Calculated properties

Q: What does rVV10 give for monoclinic Tl3OCl in No. 12?
A: The Debye temperature (elastic) is 112.5 K.

Q: What does DFT-PBEsol give for tetragonal PdCuGa2 in No. 123?
A: The Debye temperature (elastic) is 214.8 K.